First-principles data

## Ba2I2O (No. 72)
r2SCAN+rVV10 results
hole effective mass along the c axis: 1.8 m₀
hole eff. mass (a direction): 1.8 m₀
hole effective mass along [010]: 4.3 m₀

## UH8C14O6 (C2/m)
r2SCAN+rVV10 results
hole effective mass along [010]: 2.5 m₀
hole effective mass mh* at 15° to the [10−1] axis: 4.3 m₀
hole effective mass mh* at 15° to the [101] axis: 12 m₀